HgF2 (space group No. 62), +3% [100] uniaxial strain, lateral dimensions fixed by HSE → lowest zone-center optical phonon frequency (negative if imaginary) 26.71 1/cm